First-principles data

Q: What does r²SCAN give for CaIn5O8 [R-3m, No. 166]?
A: The V/N is 14.1 Å^3/atom.